B1 neodymium phosphide, lanthanum replacing neodymium (La_{Nd}), site fraction 1/16 / DFT-PBEsol (remark: doubtful) / substitutional energy -0.14 eV
Co2RhFe (space group I-4m2), nickel replacing rhodium (Ni_{Rh}), site fraction 1/8 / SevenNet-l3i5 (machine-learned potential) / substitutional energy -0.73 eV
Sn3Ge4Si5 (space group Pm), carbon replacing germanium (C_{Ge}) (next to 2 Ge and 2 Si), site fraction 1/8 / DFT (LDA) (remark: doubtful: it includes the strain energy of another functional's geometry) / substitutional energy 2.94 eV
A15 AuTa3, sodium replacing gold (Na_{Au}), site fraction 1/8 / DFT-PBEsol / substitutional energy 4.00 eV
GaAuHf4N2 (space group P-6m2), iron replacing gallium (Fe_{Ga}), site fraction 1/4 / DFT-PBEsol (remark: doubtful) / substitutional energy 2.10 eV
TiScMgS4 (space group Imma), tin replacing titanium (Sn_{Ti}), site fraction 1/4 / DFT-PBEsol / substitutional energy 2.30 eV
CuRb2Cl2Br2 (space group P21/c), gallium replacing copper (Ga_{Cu}), site fraction 1/4 / PBEsol+D3(BJ) (remark: doubtful: it includes the strain energy of another functional's geometry) / substitutional energy -2.59 eV
Bi3SeS3 (space group P21/m), Sb substituting for Se, 1 in 4 / DFT (LDA) (remark: doubtful) / substitutional energy 0.52 eV
In3Bi3Se8 (space group R-3m), Si substituting for Bi, 1 in 6 / DFT-PBEsol / substitutional energy 0.65 eV
VMo2TaS8 (space group Pmm2), Bi substituting for Mo (site 2 of 2), 1 in 4 / optB88-vdW (remark: doubtful: it includes the strain energy of another functional's geometry) / substitutional energy 5.00 eV
calcium chloride (space group P42/mnm), yttrium replacing calcium (Y_{Ca}), site fraction 1/8 / vdW-DF / substitutional energy 2.12 eV
GaIn2P2Sb (space group I-4m2), zinc replacing indium (Zn_{In}), site fraction 1/10 / DFT (LDA) (remark: doubtful: it includes the strain energy of another functional's geometry) / substitutional energy 0.02 eV